(0 1 0)-oriented ferroelectric NaNO2 surface, 5.4 Å thin film by PBEsol+D3(BJ) => CBM depth below vacuum 3.84 eV
TiW4 (space group R-3m), (0001) surface, 13.8 Å film by GGA-PBE => density of states N(E) averaged over approximately E_F ± 0.2 eV 0.684 states/eV per atom
Sn2Si3Ge5 (space group C2) by GGA-PBEsol => average distance d_avg from Sn to the 4 nearest atoms 2.627 Å
(0 0 1)-oriented orthorhombic intermetallic CoCu surface (space group Pmmn), 5.0 Å thin film by GGA-PBEsol => magnetic moment per atom 0.78 Bohr magnetons per atom
WAl12 (space group Im-3) by LDA => density of states N(E) averaged over approximately E_F ± 0.4 eV 0.318 states/eV per atom
intermetallic Fe3Pt, (111) surface slab, approximately 9 Å thick, with Os on the outermost Fe sites by r²SCAN => density of states N(E) averaged over approximately E_F ± 0.2 eV 0.936 states/eV per atom, DOS spin polarization near E_F -5.57 %, maximum local spin moment 3.036 μB
SnGe3Si2N8 (space group Pm), neutral Ge vacancy (site 2 of 3), 28-atom cell by optB88-vdW (remark: doubtful: the moment doesn't fit the electron count, so bands are partly filled on this k-mesh) => net spin magnetisation per cell 2.886 μB, maximum local spin moment 0.625 μB
orthorhombic MgSn3O4 (magnesium tin oxide) (space group Amm2) by rVV10 => volume per atom 18.5 Å3/atom
orthorhombic W2ReO9 (tungsten rhenium oxide) (space group Cmmm), neutral O vacancy defect (VO) (site 2 of 4), simulation box of 24 atoms by GGA-PBEsol => mean radial shift ⟨Δr⟩ of the defect's first neighbours (negative if inward) 0.179 Å, largest displacement of a host atom 0.359 Å
rhombohedral WSSe (space group R3m), freestanding sheet, 4 ML by LDA (remark: doubtful) => E_vac − E_F 3.71 eV
TaNbCo4 (space group F-43m), Ni substituting for Co, 1 in 16 by SevenNet-l3i5 (machine-learned potential) => substitutional energy -0.07 eV
(1 0 0)-oriented tetragonal ZnSO4 surface (space group I-4), 5.0 Å thin film by HSE06@PBE => CBM depth below vacuum 3.50 eV